Computed values

formula; case; functional; electron affinity [eV]
GaBNP; In substituting for Ga in a sheet, 1 in 8; r2SCAN+D3(BJ); 3.88